## amorphous Si3N4 with surface densities of 4.3 NH2 and 4.3 NH per nm², tricarbonyl(trimethylenemethane)ruthenium adsorbed on a full inhibitor layer of trichloro(propyl)silane (bound by Si(nPr)Cl3 + H* → SiC3H7Cl2* + HCl; 2.6 per nm²), less one molecule per cell,, A = 1.16 nm² per cell
transition-state theory on optB88-vdW//r²SCAN+rVV10 results
remark: not checked against measurements; one patch of a glass that a learned potential made; the slab has a lower form; with estimated vibrations
150 °C rate constant for desorption as the intact molecule, as log10(k/s⁻¹): 11.0
250 °C rate constant for desorption as the intact molecule, as log10(k/s⁻¹): 12.3
350 °C rate constant for desorption as the intact molecule, as log10(k/s⁻¹): 13.1

## Si(100)-(2×1) with two H per dimer, one on each dimer atom, SiH3(NSi2H6) adsorbed, A = 1.18 nm² per cell
transition-state theory on HSE06-D3(BJ)//r²SCAN+rVV10 results
remark: not checked against measurements
150 °C rate constant for desorption as the intact molecule, as log10(k/s⁻¹): 10.6
250 °C rate constant for desorption as the intact molecule, as log10(k/s⁻¹): 11.9
350 °C rate constant for desorption as the intact molecule, as log10(k/s⁻¹): 12.7

## OH-terminated amorphous Al2O3 (7.2 OH nm⁻²), inhibitor layer of imidazole (bound by imidazole → imidazole*), A = 1.11 nm², θ = 0.9 molecules nm⁻²
transition-state theory on HSE06-D3(BJ)//r²SCAN+rVV10 results
remark: r2SCAN+rVV10 missed its lab check on layers' densities and losses; one patch of a glass that a learned potential made; the slab has a lower form
150 °C rate constant for desorption as the intact molecule, as log10(k/s⁻¹): 0.7
250 °C rate constant for desorption as the intact molecule, as log10(k/s⁻¹): 3.9
350 °C rate constant for desorption as the intact molecule, as log10(k/s⁻¹): 6.0
450 °C rate constant for desorption as the intact molecule, as log10(k/s⁻¹): 7.6

## Si0.5Ge0.5(100)-(2×1), with one H on each dimer atom, aniline adsorbed, 1.22 nm² cell
transition-state theory on ωB97M-V//r²SCAN+rVV10 results
remark: not checked against measurements; one random arrangement of the alloy
150 °C rate constant for desorption as the intact molecule, as log10(k/s⁻¹): 11.7
250 °C rate constant for desorption as the intact molecule, as log10(k/s⁻¹): 12.5
350 °C rate constant for desorption as the intact molecule, as log10(k/s⁻¹): 13.1

## OH-terminated amorphous SiO2 (4.1 OH nm⁻²), full inhibitor layer of imidazole (bound by imidazole → imidazole*), A = 1.45 nm², θ = 4.8 molecules nm⁻²
transition-state theory on rev-vdW-DF2//r²SCAN+rVV10 results
remark: r2SCAN+rVV10 missed its lab check on layers' densities and losses; one patch of a glass that a learned potential made; the slab has a lower form; this layer may not form
150 °C rate constant for desorption as the intact molecule, as log10(k/s⁻¹): 9.2
250 °C rate constant for desorption as the intact molecule, as log10(k/s⁻¹): 10.7
350 °C rate constant for desorption as the intact molecule, as log10(k/s⁻¹): 11.7
450 °C rate constant for desorption as the intact molecule, as log10(k/s⁻¹): 12.4

## amorphous HfO2 with 6.7 OH per nm², tetrakis(dimethylamido)hafnium adsorbed on a full inhibitor layer of chlorotrimethylsilane (bound by SiMe3Cl + H* → SiC3H9* + HCl; 2.5 per nm²), 1.19 nm² cell
transition-state theory on rev-vdW-DF2//r²SCAN+rVV10 results
remark: not checked against measurements; one patch of a glass that a learned potential made; with estimated vibrations
150 °C rate constant for desorption as the intact molecule, as log10(k/s⁻¹): 11.7

## amorphous Ta2O5 with 4.7 OH per nm², full inhibitor layer of pyridine (bound by pyridine → pyridine*), 1.27 nm² cell, 1.6 molecules per nm²
transition-state theory on HSE06-D3(BJ)//r²SCAN+rVV10 results
remark: r2SCAN+rVV10 missed its lab check on layers' densities and losses; one more molecule would fit; one patch of a glass that a learned potential made; the slab has a lower form
150 °C rate constant for desorption as the intact molecule, as log10(k/s⁻¹): 2.9
250 °C rate constant for desorption as the intact molecule, as log10(k/s⁻¹): 5.7
350 °C rate constant for desorption as the intact molecule, as log10(k/s⁻¹): 7.5
450 °C rate constant for desorption as the intact molecule, as log10(k/s⁻¹): 8.8

## bare (110) face of tungsten, (cyclopentadienyl)tris(dimethylamido)hafnium adsorbed on a full inhibitor layer of hexanethiol (bound by HexSH → C6H13S* + ½ H2; 6.1 per nm²), less one molecule per cell,, A = 1.48 nm² per cell
transition-state theory on rev-vdW-DF2//r²SCAN+rVV10 results
remark: not checked against measurements; the reference layer relaxed to a lower form; with estimated vibrations
150 °C rate constant for desorption as the intact molecule, as log10(k/s⁻¹): 12.3

## hydroxylated m-ZrO2(-111) with 4.5 bridging OH/nm², Mo(CO)6 adsorbed, A = 1.33 nm² per cell
transition-state theory on rev-vdW-DF2//r²SCAN+rVV10 results
remark: not checked against measurements
150 °C rate constant for desorption as the intact molecule, as log10(k/s⁻¹): 12.3

## bare (0001) face of ruthenium, (1-ethyl-1,4-cyclohexadiene)(ethylbenzene)ruthenium adsorbed on a full inhibitor layer of butanethiol (bound by BuSH → C4H9S* + ½ H2; 5.7 per nm²), less one molecule per cell,, A = 1.57 nm² per cell
transition-state theory on rev-vdW-DF2//r²SCAN+rVV10 results
remark: not checked against measurements; with estimated vibrations
150 °C rate constant for desorption as the intact molecule, as log10(k/s⁻¹): 11.9

## bare TiN(100), dicarbonyl(methylcyclopentadienyl)(nitrosyl)molybdenum adsorbed on a full inhibitor layer of butanethiol (bound by BuSH → C4H9S* + ½ H2; 5.6 per nm²), less one molecule per cell,, 1.78 nm² cell
transition-state theory on optB88-vdW//r²SCAN+rVV10 results
remark: not checked against measurements; the reference layer relaxed to a lower form; with estimated vibrations
150 °C rate constant for desorption as the intact molecule, as log10(k/s⁻¹): 10.3
250 °C rate constant for desorption as the intact molecule, as log10(k/s⁻¹): 11.8
350 °C rate constant for desorption as the intact molecule, as log10(k/s⁻¹): 12.7

## bare (110) face of molybdenum, H2 adsorbed on a full inhibitor layer of acetylacetone (enol) (bound by Hacac → C5H7O2* + ½ H2; 3.3 per nm²), A = 1.54 nm² per cell
transition-state theory on optB88-vdW//r²SCAN+rVV10 results
remark: r2SCAN+rVV10 missed its lab check on layers' densities and losses
150 °C rate constant for desorption as the intact molecule, as log10(k/s⁻¹): 11.9
250 °C rate constant for desorption as the intact molecule, as log10(k/s⁻¹): 11.9
350 °C rate constant for desorption as the intact molecule, as log10(k/s⁻¹): 11.9
450 °C rate constant for desorption as the intact molecule, as log10(k/s⁻¹): 11.8

## bare Cu(111), full inhibitor layer of 1,3-diisopropylimidazol-2-ylidene (bound by IiPr → IiPr*), 1.48 nm² cell, 1.3 molecules per nm²
transition-state theory on rev-vdW-DF2//r²SCAN+rVV10 results
remark: r2SCAN+rVV10 missed its lab check on layers' densities and losses
150 °C rate constant for desorption as the intact molecule, as log10(k/s⁻¹): -3.1
250 °C rate constant for desorption as the intact molecule, as log10(k/s⁻¹): 0.9
350 °C rate constant for desorption as the intact molecule, as log10(k/s⁻¹): 3.6
450 °C rate constant for desorption as the intact molecule, as log10(k/s⁻¹): 5.6

## OH-terminated amorphous TiO2 (4.1 OH nm⁻²), MoCl5 adsorbed on a full inhibitor layer of (dimethylamino)trimethylsilane (bound by SiMe3(NMe2) + H* → SiC3H9* + C2H7N; 3.4 per nm²), A = 1.46 nm² per cell
transition-state theory on optB88-vdW//r²SCAN+rVV10 results
remark: not checked against measurements; one patch of a glass that a learned potential made; with estimated vibrations
250 °C rate constant for desorption as the intact molecule, as log10(k/s⁻¹): 11.1
400 °C rate constant for desorption as the intact molecule, as log10(k/s⁻¹): 12.3
550 °C rate constant for desorption as the intact molecule, as log10(k/s⁻¹): 13.1

## Cu2O(100) with 5.6 bridging OH per 100 Å² (model for the native oxide on copper), tricarbonyl(trimethylenemethane)ruthenium adsorbed on a full inhibitor layer of aniline (bound by aniline + OH* → C6H6N* + H2O; 4.2 per nm²), A = 1.43 nm² per cell
transition-state theory on r²SCAN+rVV10 results
remark: not checked against measurements; with estimated vibrations
150 °C rate constant for desorption as the intact molecule, as log10(k/s⁻¹): 12.7